DFT results

Bi3Rh2 [P63/mmc, No. 194]
functional: r²SCAN
bulk elastic modulus: 105 GPa

Al2AuTh [Cmcm, No. 63]
functional: r²SCAN
bulk elastic modulus: 106 GPa

NiCaSr [P21/m, No. 11]
functional: r²SCAN+rVV10
bulk elastic modulus: 20 GPa

BiLiS2 [R-3m, No. 166]
functional: r²SCAN
bulk elastic modulus: 46 GPa